Computed values

PBEsol run on single Ta adatom on Ru(0001), with a quarter layer of O in hcp hollows (2×2), surface reactions not excluded (remark: the same calculation in r2SCAN+rVV10 missed its lab check; it reacts with the surface, and a lower structure may well be missing) finished: binding energy against the free atom (positive if bound) = 9.11 eV
RPBE//r2SCAN+rVV10 run on Si(111), with one F on each top Si atom, etch step (*Si)SiF3 → *SiF + SiF2(g) (SiF2 leaving; once the site has reacted with 2 F2), 1.15 nm² cell (remark: not checked against measurements; an adsorbed atom starts beneath the surface) finished: reaction energy (to the adsorbed products, before desorption) = 1.15 eV
HSE06 on r2SCAN geometries run on amorphous indium gallium zinc oxide with an atomic ratio of In:Ga:Zn = 2:1:1, Ga atom (neighbours O at 1.88, 1.89, 1.99 and 2.23 Å; H at 1.64 Å; nearest metal Zn at 2.93 Å; 1.64 Å from the defect) at an O vacancy holding one H (charge -1; as H on metal; the missing O was bonded to 1 In, 1 Ga and 1 Zn; nearest metals In at 2.2 Å, In at 2.6 Å, Ga at 3.3 Å, Zn at 3.6 Å and Ga at 3.8 Å) (remark: such values missed their lab check; a learned potential made the glass; it may ionize in a larger cell; metals trap two of the electrons, and in HSE06 such forms are almost never as stable as charge +1; includes a lasting rearrangement of the glass) finished: quadrupole coupling C_Q of ⁷¹Ga = -26.3 MHz, field-gradient asymmetry η = 0.65
r2SCAN+rVV10 run on SiMeCl3 adsorbed on α-cristobalite SiO2(101) with 2.4 OSiMe3 and 2.4 OH per nm², coverage 0.61 per nm², intact (remark: one of several forms of this termination) finished: net Bader charge on the adsorbate = 0.00 e, vacuum level shift on adsorption = 0.26 eV
HISS + transition-state theory with a kT/h prefactor run on threefold-coordinated Si atom bonded to two Ge and one Si close to the interface between a HfO2/SiO2 bilayer and Si0.75Ge0.25(001) epitaxially strained to Si, 0.6 Å into the Si0.75Ge0.25 from interface 4, the lower (001) face of Si0.75Ge0.25 against SiO2, total charge 0, reaction: Si-H + HF → Si-F + H2 (remark: one path at one site in one model; not checked against measurements) finished: log10 of the zero-point-corrected forward rate per second (at 125 °C) = -9.2, log10 of the zero-point-corrected forward rate per second (at 400 °C) = 0.1
ωB97X-D3(BJ) run on the gas-phase oxidative addition IrH(CO)3 + H2 → IrH3(CO)3 finished: Hirshfeld charge on the Ir in the first reactant = -0.10 e, H-H distance (reacting bond in the second reactant) = 0.76 Å, H-H Mayer bond order (reacting bond in the second reactant) = 1.00
PBEsol run on F at the Σ7 (321)[-111] symmetric tilt grain boundary in fcc Rh, one solute atom per 0.81 nm² (remark: only its sign in r2SCAN was checked against measurements) finished: Rice-Wang change in the work of separation per solute atom (negative if embrittling) (solute at its most stable site on either fracture surface) = -3.17 eV
r2SCAN run on amorphous InGaZnO4 (cooled at 270 K/ps), O atom (bonded to 4 Zn; 3.70 Å from the defect) at an O vacancy holding two H (charge +2; as one H on metal and a hydroxyl; the missing O was bonded to 1 In, 1 Ga and 2 Zn; nearest metals Ga at 1.8 Å, Zn at 2.1 Å, In at 2.3 Å, Zn at 2.5 Å and Zn at 3.3 Å) (remark: such values missed their lab check; a learned potential made the glass) finished: quadrupole coupling C_Q of ¹⁷O = 2.31 MHz, field-gradient asymmetry η = 0.68
PBEsol + dilute-defect thermodynamics with r2SCAN vibrations run on cubic Al2 Y1 [Fd-3m], Y monovacancy (V_{Y}) (remark: the same calculation in r2SCAN missed its lab check on diffusion in compounds) finished: log10 of the equilibrium concentration per lattice site at 400 °C (stoichiometric crystal) = -14.3, log10 of the equilibrium concentration per lattice site at 400 °C (0.2 at.% excess Al) = -8.7, log10 of the equilibrium concentration per lattice site at 400 °C (0.2 at.% excess Y) = -20.0
r2SCAN+rVV10 with HSE06 band edges run on 2H-MoS2, W at an interstitial site (W_{i}), dopant-favourable growth limit, μ_W − μ_W(elemental) = 0 eV (remark: a lower state may be missing; not checked against measurements) finished: formation energy with Fermi level in mid gap = 4.96 eV
PBEsol run on Al vacancy on Al-terminated D023 Al3Zr(112), most stable bulk-truncated termination (remark: the same calculation in r2SCAN missed its lab check on pure metals' adatoms; a lower path may exist) finished: migration barrier (across [-110]) = 1.53 eV, activation energy of diffusion, formation plus migration (across [-110], stoichiometric crystal at 300 °C) = 2.79 eV
PBEsol on HSE06 geometries run on monoclinic Hf1 O4 Zr1 [Pc], Ge at the Hf position (Ge_{Hf}), polar orthorhombic phase, Hf and Zr in alternate (001) planes, charge +1, spin 1/2, about C1 symmetry, nucleus: Ge with 6 O at 1.89 to 1.98 Å, part of the defect, 1.89 Å from the atom with the most spin finished: quadrupole coupling eQVzz/h of ⁷³Ge = -14.2 MHz, net spin on the atom (in its Voronoi cell) = -0.009 electrons